Calculated properties

Compound; Case; Functional; Remark; Initial-state O 1s binding-energy shift (relative to its element's mean in the defect-free film) [eV]; Initial-state O 1s binding-energy shift (relative to the same atom without the defect) [eV]
InGaZnO4 in the amorphous state; "O atom (bonded to 1 In, 1 Ga and 1 Zn; 3.79 Å from the defect) at an O vacancy holding one H (charge +1; as H on metal; the missing O was bonded to 2 In and 1 Ga; nearest metals Ga at 1.9 Å, In at 2.1 Å, In at 2.7 Å, In at 3.5 Å and In at 3.6 Å)"; DFT-r2SCAN; "not checked against measurements; a learned potential made the glass; without the cell's charged background, about 0.2 eV higher per unit of positive charge; with the core hole its sign may differ"; -0.32; 0.17
amorphous multicomponent oxide with In, Ga and Zn cations in a mole ratio of 2:2:1; "O atom (bonded to 1 In and 2 Ga; to 2 In and 2 Ga without the defect; 3.77 Å from the defect) at interstitial H (charge +1; as a hydroxyl; nearest metals Ga at 2.3 Å, Zn at 2.6 Å, Ga at 2.9 Å, In at 3.1 Å and Ga at 3.2 Å)"; DFT-r2SCAN; "not checked against measurements; a learned potential made the glass; includes a lasting rearrangement of the glass; without the cell's charged background, about 0.2 eV higher per unit of positive charge; with the core hole its sign may differ"; 0.18; -0.19
a-GaZnO (Ga:Zn = 1:5); "O atom (bonded to 1 Ga and 3 Zn; 3.81 Å from the defect) at interstitial H (charge -1; as a hydroxyl; nearest metals Zn at 2.3 Å, Zn at 2.4 Å, Ga at 2.5 Å, Zn at 2.5 Å and Zn at 2.6 Å)"; DFT-r2SCAN; "not checked against measurements; a learned potential made the glass; it may ionize in a larger cell; metals trap two of the electrons, and in HSE06 such forms are almost never as stable as charge +1; includes a lasting rearrangement of the glass; without the cell's charged background, about 0.2 eV higher per unit of positive charge; with the core hole its sign may differ"; 0.75; 0.21
amorphous multicomponent oxide with In, Ga and Zn cations in a mole ratio of 1:1:2; "O atom (bonded to 1 In, 1 Ga and 2 Zn; 4.00 Å from the defect) at an O vacancy (charge +2; the missing O was bonded to 2 In and 2 Zn; nearest metals Zn at 2.1 Å, In at 2.1 Å, In at 2.5 Å, Zn at 2.7 Å and Zn at 3.3 Å)"; DFT-r2SCAN; "not checked against measurements; a learned potential made the glass; without the cell's charged background, about 0.2 eV higher per unit of positive charge; with the core hole its sign may differ"; -0.10; -0.27
Ga2O3 in the amorphous state; "O atom (bonded to 3 Ga; 3.43 Å from the defect) at an O vacancy holding two H (charge +2; as one H on metal and a hydroxyl; the missing O was bonded to 3 Ga; nearest metals Ga at 1.8 Å, Ga at 1.9 Å, Ga at 2.2 Å, Ga at 2.8 Å and Ga at 2.9 Å)"; DFT-r2SCAN; "not checked against measurements; a learned potential made the glass; without the cell's charged background, about 0.2 eV higher per unit of positive charge; with the core hole its sign may differ"; -0.07; 0.03
amorphous multicomponent oxide with In, Ga and Zn cations in a mole ratio of 10:1:1; "O atom (bonded to 4 In; to 3 In without the defect; 2.70 Å from the defect) at interstitial H (charge -1; as H on metal; nearest metals In at 1.8 Å, In at 2.7 Å, In at 2.7 Å, In at 3.1 Å and In at 3.1 Å)"; DFT-r2SCAN; "not checked against measurements; a learned potential made the glass; usually not the lowest form at this charge; without the cell's charged background, about 0.2 eV higher per unit of positive charge; with the core hole its sign may differ"; -0.06; 0.03
amorphous In-Ga-Zn oxide (In:Ga:Zn = 2:1:1); "O atom (bonded to 1 Ga and 2 Zn; to 1 In, 1 Ga and 2 Zn without the defect; 1.77 Å from the defect) at interstitial H (charge +1; as a hydroxyl; nearest metals Zn at 2.3 Å, Zn at 2.3 Å, In at 2.6 Å, Ga at 2.8 Å and In at 3.0 Å)"; DFT-r2SCAN; "not checked against measurements; a learned potential made the glass; without the cell's charged background, about 0.2 eV higher per unit of positive charge; with the core hole its sign may differ"; 0.12; 0.06
amorphous multicomponent oxide with In, Ga and Zn cations in a mole ratio of 1:1:4; "O atom (bonded to 1 In, 1 Ga and 1 Zn; 2.72 Å from the defect) at interstitial H (charge -1; as H on metal; nearest metals Zn at 1.6 Å, Zn at 1.7 Å, Zn at 2.9 Å, Ga at 3.2 Å and In at 3.5 Å)"; DFT-r2SCAN; "not checked against measurements; a learned potential made the glass; usually not the lowest form at this charge; includes a lasting rearrangement of the glass; without the cell's charged background, about 0.2 eV higher per unit of positive charge; with the core hole its sign may differ"; -0.27; -0.11
amorphous multicomponent oxide with In, Ga and Zn cations in a mole ratio of 2:3:1; "O atom (bonded to 2 In and 1 Ga; 2.83 Å from the defect) at an O vacancy holding one H (charge -1; as H on metal; the missing O was bonded to 1 In, 2 Ga and 1 Zn; nearest metals Zn at 1.5 Å, Ga at 1.8 Å, Ga at 2.1 Å, Zn at 2.6 Å and In at 3.6 Å)"; DFT-r2SCAN; "not checked against measurements; a learned potential made the glass; metals trap two of the electrons, and in HSE06 such forms are almost never as stable as charge +1; without the cell's charged background, about 0.2 eV higher per unit of positive charge; with the core hole its sign may differ"; -0.25; 0.02
amorphous multicomponent oxide with In, Ga and Zn cations in a mole ratio of 2:1:2; "O atom (bonded to 1 In, 2 Ga and 1 Zn; 2.86 Å from the defect) at an O vacancy (charge 0; the missing O was bonded to 2 Ga and 1 Zn; nearest metals Ga at 1.4 Å, Ga at 1.7 Å, Zn at 2.0 Å, Zn at 3.0 Å and In at 3.2 Å)"; DFT-r2SCAN; "not checked against measurements; a learned potential made the glass; with the core hole its sign may differ"; 0.71; -0.19
amorphous multicomponent oxide with In, Ga and Zn cations in a mole ratio of 2:1:3; "O atom (bonded to 4 Zn; to 1 In and 3 Zn without the defect; 3.98 Å from the defect) at an O vacancy holding one H (charge +1; as H on metal; the missing O was bonded to 1 In and 2 Zn; nearest metals Zn at 2.0 Å, Zn at 2.2 Å, In at 2.5 Å, Zn at 3.0 Å and In at 3.1 Å)"; DFT-r2SCAN; "not checked against measurements; a learned potential made the glass; without the cell's charged background, about 0.2 eV higher per unit of positive charge; with the core hole its sign may differ"; -0.37; 0.36
amorphous multicomponent oxide with In, Ga and Zn cations in a mole ratio of 1:2:1; "O atom (bonded to 1 In, 1 Ga and 1 Zn; 2.85 Å from the defect) at an O vacancy holding two H (charge +2; as one H on metal and a hydroxyl; the missing O was bonded to 1 In, 2 Ga and 1 Zn; nearest metals Ga at 1.7 Å, Ga at 2.2 Å, In at 2.4 Å, Zn at 2.5 Å and Zn at 3.6 Å)"; DFT-r2SCAN; "not checked against measurements; a learned potential made the glass; without the cell's charged background, about 0.2 eV higher per unit of positive charge; with the core hole its sign may differ"; -0.27; -0.05